First-principles data

crystal  case  functional  result
transition state for the gas-phase protolysis reaction WBr5 + HCOOH → W(HCOO)Br4 + HBr  S = 1/2 pathway  ωB97X-D3(BJ)  modulus of the imaginary frequency ω‡ 69 cm-1; Hirshfeld fragment charge (first reactant) 0.01 e; net spin population on the first reactant fragment 1.00
the transition state of the gas-phase insertion Sn(CH3)4 + SiF2 → Sn(SiF2CH3)(CH3)3  singlet path  ωB97X-D3(BJ)  modulus of the imaginary frequency ω‡ 324 cm-1; Hirshfeld fragment charge (first reactant) 0.20 e